Simulation summary

When C14H14N4O4 [P-1] (+4.5% biaxial strain in the (100) plane) is calculated with HSE06+D3, the longest distance from N to its first shell of neighbours is 1.415 Å.
When In₅N₂Sb₃ [Imm2] (-1.6% uniaxial strain along [010]) is calculated with DFT (r2SCAN), the longest distance from N to its first shell of neighbours is 2.229 Å and the mean transverse strain is 0.858 %.
When N (nitrogen) [Cmcm] is calculated with HSE06+D3, the longest distance from N to its first shell of neighbours is 1.102 Å.
We ran r²SCAN+rVV10 on C₁₄H₂₄N₂NiO₁₅P₄ [C2/c] (+2% biaxial strain in the (001) plane) and found that its longest distance from N to its first shell of neighbours is 1.349 Å.
When ScBN₂ [C2/m] (+1% uniaxial strain along [100]) is calculated with DFT (r2SCAN), the longest distance from N to its first shell of neighbours is 1.564 Å and the mean transverse strain is -0.378 %.
We ran DFT (r2SCAN) on Hf₄N₃ [C2/m] (-3% biaxial strain in the (001) plane) and found that its longest distance from N to its first shell of neighbours is 2.301 Å and its strain normal to the (001) plane is 2.511 %.
We ran r²SCAN+D3(BJ) on C4H4N6S2 [C2/c] (at 2 GPa) and found that its longest distance from N to its first shell of neighbours is 1.363 Å and its change in volume is -9.960 %.
When C₄H₅N₃O₂ [P1] (at 2 GPa) is calculated with r²SCAN+D3(BJ), the longest distance from N to its first shell of neighbours is 1.452 Å and the change in volume is -9.462 %.
We ran r²SCAN+D3(BJ) on C₄H₄TlI₃N₂ [P1̄] (-1.5% uniaxial strain along [010]) and found that its longest distance from N to its first shell of neighbours is 1.332 Å.
We ran HSE06+D3 on C₁₀H₈BCl₂N₂ [P1̄] (at 2 GPa) and found that its longest distance from N to its first shell of neighbours is 1.510 Å and its change in volume is -11.11 %.
We ran r²SCAN+D3(BJ) on C9H5N [P-1] (at 2 GPa) and found that its longest distance from N to its first shell of neighbours is 1.335 Å and its change in volume is -12.27 %.
When Ga₂Al₂N₃P [Cm] (+2% uniaxial strain along [001]) is calculated with DFT (r2SCAN), the longest distance from N to its first shell of neighbours is 2.177 Å and the mean transverse strain is -0.424 %.